SrCaTe4 [P4/nbm] by r²SCAN => hole mass (harmonic mean over directions) 0.341 m_e
In2Ti2O7 [C2/m] by vdW-DF => hole mass (harmonic mean over directions) 1.553 m_e, shear modulus (Hill average) 38.47 GPa, Young's modulus (Hill average) 104.0 GPa, Poisson's ratio (Hill average) 0.352, longitudinal speed of sound in a polycrystal 6.114 km/s